Sc<sub>4</sub>GaS<sub>2</sub> [Cmcm]; r2SCAN meta-GGA; V/N 19.6 Å3/atom
AgCrF<sub>4</sub> [P2<sub>1</sub>/c]; r2SCAN meta-GGA; V/N 13.2 Å3/atom
Ni<sub>2</sub>CrSe<sub>4</sub> [Imma]; r2SCAN meta-GGA; bulk modulus K 73 GPa
Ba<sub>2</sub>FeO<sub>4</sub> [P2<sub>1</sub>/c]; r2SCAN meta-GGA; calculated band gap 1.23 eV